Calculated properties

r2SCAN meta-GGA run on ScTiGe4 [Amm2] finished: magnetization M = 0.00 μ_B/atom
r2SCAN+U run on Pb2NiMnO6 [R3] finished: magnetization M = 0.50 μ_B/atom